Calculated properties

Task: estimate the r2SCAN+rVV10 result for a stack of WSe2, MoSe2 and WSe2 (bottom to top) in AbA CaC AcA stacking (sites lettered from the bottom, anions in capitals, strained to a common lattice) (remark: not checked against measurements).
Answer: contribution of layer 2 from the bottom to the conduction band minimum 100 % and contribution of layer 3 from the bottom to the conduction band minimum 0.00 %